Calculated properties

crystal	symmetry	case	theory	remark	defect formation energy [eV]
Ti5AlSb2	C2/c	neutral Ti-on-Al antisite, 32-atom cell, from the pure elements	vdW-DF-cx	doubtful: it includes the strain energy of another functional's geometry	1.78
ordered Ga0.75Al0.25N	I-42m	neutral gallium vacancy (V_{Ga}) (site 2 of 2), 32-atom cell, chemical potentials of the pure elements	LDA	doubtful: it includes the strain energy of another functional's geometry	7.39
Sc3In5	Cmmm	neutral In vacancy (site 3 of 3), 32-atom cell, In-rich	vdW-DF3-opt2	doubtful: it includes the strain energy of another functional's geometry	1.59
ordered HfSe1.5Te0.5	Pm	neutral oxygen in an interstitial position (O_{i}), 24-atom cell, chemical potentials of the pure elements	N12	doubtful: it includes the strain energy of another functional's geometry	-2.16
Bi2CaO6Zr	R3	neutral bismuth vacancy (V_{Bi}) (site 1 of 2), 30-atom cell, chemical potentials of the pure elements	PBEsol	-	4.97
BaNa2Se4Si	I-42m	neutral sodium vacancy (V_{Na}), 32-atom cell, chemical potentials of the pure elements	HSE06	doubtful: it includes the strain energy of another functional's geometry	3.31
In5AlAs4Sb2	P3m1	neutral F interstitial, 36-atom cell, from the pure elements	PBEsol	-	-2.45
Nb3WV2C6	Pm	neutral Nb vacancy (site 1 of 3), 24-atom cell, from the pure elements	r²SCAN+SOC	doubtful: it includes the strain energy of another functional's geometry	4.28
Ag5MgY4	P4/mmm	neutral silver vacancy (V_{Ag}) (site 1 of 3), 40-atom cell, chemical potentials of the pure elements	r2SCAN	-	1.46
ordered NbW0.5Mo0.5Se4	P3m1	neutral selenium vacancy (V_{Se}) (site 4 of 8), 36-atom cell, chemical potentials of the pure elements	rVV10	-	3.26
Rb2KNbO4	I-42m	neutral K-on-Rb antisite, 40-atom cell, from the pure elements	HSE06	doubtful: it includes the strain energy of another functional's geometry	-0.14
ordered Sn0.5Ge0.5	P21	neutral tin vacancy (V_{Sn}) (site 3 of 3), in the tin-rich limit, using a cell of 24 atoms	PET-OMat-S (machine-learned potential)	-	1.39
CGe15	P1	neutral fluorine in an interstitial position (F_{i}), in the carbon-rich limit, using a cell of 32 atoms	TPSS	doubtful: it includes the strain energy of another functional's geometry	-1.64
MgPb2Se5Sn2	Imm2	neutral selenium vacancy (V_{Se}) (next to 4 Pb and 2 Sn), 30-atom cell, chemical potentials of the pure elements	PBEsol	-	1.99
Al4Rh3Ru	Pmmm	neutral ruthenium vacancy (V_{Ru}), 32-atom cell, chemical potentials of the pure elements	rev-vdW-DF2	doubtful: it includes the strain energy of another functional's geometry	1.92
ordered Cd0.5Hg0.5C2N2S2	P1	neutral nitrogen vacancy (V_{N}), 28-atom cell, chemical potentials of the pure elements	SOGGA	doubtful: it includes the strain energy of another functional's geometry	2.82
Pt4Sn	C2/c	neutral platinum vacancy (V_{Pt}) (11-fold site), in the platinum-rich limit, using a cell of 30 atoms	HSE06	doubtful: it includes the strain energy of another functional's geometry	1.29
Ti2W	P-3m1	neutral Ti vacancy, 27-atom cell, Ti-rich	HSE06	doubtful: it includes the strain energy of another functional's geometry	2.91
Hf4ZrSTe9	-	neutral Te vacancy (site 4 of 9) in a sheet, 30-atom cell, from the pure elements	rev-vdW-DF2	doubtful: it includes the strain energy of another functional's geometry	2.82
Ag3La4Pd	Pmm2	neutral lanthanum vacancy (V_{La}) (next to 6 Ag and 1 Pd), 32-atom cell, chemical potentials of the pure elements	optB88-vdW	doubtful: it includes the strain energy of another functional's geometry	2.04
Al5In	P4/mmm	neutral indium-on-aluminum antisite defect (In_{Al}) (site 2 of 3), in the indium-rich limit, using a cell of 54 atoms	r2SCAN	-	0.84
As2CsInMg	C2/m	neutral arsenic vacancy (V_{As}) (5-fold site), 30-atom cell, chemical potentials of the pure elements	HSE06	doubtful: it includes the strain energy of another functional's geometry	2.94
ordered Ba0.25Sr0.5Ca0.25Se	P2/m	neutral calcium-on-barium antisite defect (Ca_{Ba}), 32-atom cell, chemical potentials of the pure elements	HSE06	-	0.12
ordered Hf0.5Zr0.5Cu3	Pmm2	neutral copper vacancy (V_{Cu}) (site 3 of 4), 32-atom cell, chemical potentials of the pure elements	r²SCAN+SOC	doubtful: it includes the strain energy of another functional's geometry	0.91